DFT results

Calculations on a surface Al atom (bonded to 5 O, and to F of the adsorbate; 1.8 Å below the adsorbate-free surface's top heavy atom) beside intact adsorbed SF4 on amorphous Al2O3 surface with OH at an areal density of 7.2 nm⁻² (adsorbed at a surface density of 0.90 × 10¹⁴ per cm²) with HSE06 ΔSCF on r²SCAN+rVV10 geometries (remark: its lab check passed, but had no case like this; one small patch, and a learned potential made the glass; the surface is metastable, as it has a lower form; partly dissociated, with a bond stretched by over 18%; its calibration, in a metal, may not carry over; at best metastable, as a reacted form is lower) yield an Al 2p3/2 binding energy (referenced to the vacuum level of the adsorbate-free surface, calibrated to one measured line) of 80.02 eV.